Simulation summary

- monoclinic HfO₂ (space group P2₁/c, monoclinic), Co at the Hf position, charge +2, spin 3/2, about C1 symmetry, nucleus: Co with 6 O at 1.84 to 1.97 Å, part of the defect and with the most spin: HSE06 (remark: transition-metal guests' couplings missed their lab check; a lower, rearranged state exists; the ground state is unsure; the orbital term is left out, and may be large) isotropic HFC a_iso for cobalt-59 -51.4 MHz, b(⁵⁹Co) (defined by A_∥ = a + 2b) -64.5 MHz
- Si, Co at a substitutional site, charge 0, spin 1/2, about C3v symmetry, nucleus: Co with 4 Si at 2.31 to 2.33 Å, part of the defect and with the most spin: r2SCAN on HSE06 geometries (remark: transition-metal guests' couplings missed their lab check; not fully relaxed; may be spin-contaminated; the orbital term is left out, and may be large; in a test radical the isotropic part was over 25% off the all-electron value) isotropic HFC a_iso for cobalt-59 -28.4 MHz, b(⁵⁹Co) (defined by A_∥ = a + 2b) 73.0 MHz
- GaN, Co at the Ga position, charge 0, spin 2, about Cs symmetry, nucleus: Co with 4 N at 1.94 to 1.96 Å, part of the defect and with the most spin: r2SCAN on HSE06 geometries (remark: transition-metal guests' couplings missed their lab check; the orbital term is left out, and may be large; in a test radical the isotropic part was over 25% off the all-electron value) isotropic HFC a_iso for cobalt-59 -103 MHz, b(⁵⁹Co) (defined by A_∥ = a + 2b) 38.7 MHz
- InGaZnO4 (space group P2/m), Co on Ga's site, Ga and Zn ordered in rows, charge 0, spin 2, about Cs symmetry, nucleus: Co with 5 O at 1.87 to 2.16 Å, part of the defect and with the most spin: PBEsol on HSE06 geometries (remark: transition-metal guests' couplings missed their lab check; the orbital term is left out, and may be large) isotropic HFC a_iso for cobalt-59 -117 MHz, b(⁵⁹Co) (defined by A_∥ = a + 2b) 37.4 MHz